Simulation summary

Q: What does ωB97M-V//ωB97X-D3(BJ) give for the gas-phase dissociative electron attachment e⁻ + SbCl2(NMe2) → SbCl(NMe2) + Cl⁻ (remark: not checked against measurements)?
A: The reaction threshold energy from thermochemistry at 0 K is -0.09 eV.

Q: What does CCSD(T)//ωB97X-D3(BJ) give for the formation of the MoOCl⁺/Cl⁻ ion pair in electron collisions with free MoOCl2 molecules (remark: not checked against measurements; some of this molecule's thresholds have a large triples correction)?
A: The reaction threshold energy from thermochemistry at 0 K is 9.17 eV.

Task: estimate the r2SCAN-D4//ωB97X-D3(BJ) result for the gas-phase dissociative ionization e⁻ + SnMe3(acac) → SnMe2(acac)⁺ + CH3 + 2 e⁻ (acac: acetylacetonato) (remark: not checked against measurements).
Answer: reaction threshold energy from thermochemistry at 0 K 7.52 eV

Task: estimate the PBE0-D3(BJ)//ωB97X-D3(BJ) result for the gas-phase dissociative ionization e⁻ + MoCl2(PMe3) → MoCl2 + PMe3⁺ + 2 e⁻ (remark: not checked against measurements).
Answer: reaction threshold energy from thermochemistry at 0 K 9.48 eV

Q: What does B2GP-PLYP-D3(BJ)//ωB97X-D3(BJ) give for the gas-phase ion-pair formation e⁻ + ZnH(hmds) → ZnH⁻ + hmds⁺ (rearranged) + e⁻ (hmds: bis(trimethylsilyl)amido) (remark: not checked against measurements)?
A: The reaction threshold energy from thermochemistry at 0 K is 8.97 eV.

Task: estimate the ωB97M-V//ωB97X-D3(BJ) result for the gas-phase dissociative ionization e⁻ + Zr(CH2SiMe3)Cl3 → Zr(CH2SiMe3)Cl2⁺ (rearranged) + Cl + 2 e⁻ (remark: not checked against measurements).
Answer: reaction threshold energy from thermochemistry at 0 K 11.06 eV

Task: estimate the CCSD(T)//ωB97X-D3(BJ) result for the gas-phase dissociative ionization e⁻ + AlCl2(OiPr) → AlCl2 + OiPr⁺ (rearranged) + 2 e⁻ (remark: not checked against measurements).
Answer: reaction threshold energy from thermochemistry at 0 K 10.68 eV

Q: What does r2SCAN-D4//ωB97X-D3(BJ) give for the gas-phase dissociative ionization e⁻ + RhCp(CO)(py) → RhCp(py) + CO⁺ + 2 e⁻ (py: pyridine) (remark: not checked against measurements)?
A: The reaction threshold energy from thermochemistry at 0 K is 15.50 eV.